Computed values

According to r2SCAN with HSE06 band edges, a Hf vacancy (VHf) in triclinic Hf$_{3}$ZrO$_{8}$ in P1 (site 1a: 0 0.5 0.44) has an ε(2-/4-) − E$_{v}$ of 1.75 eV and an E$_{c}$ − ε(2-/4-) of 4.03 eV. At the DD-RSH-CAM level, interstitial H in Ba3V2O8 in R-3m shows an ε(1+/0) − E$_{v}$ of 4.03 eV and an E$_{c}$ − ε(1+/0) of 3.20 eV.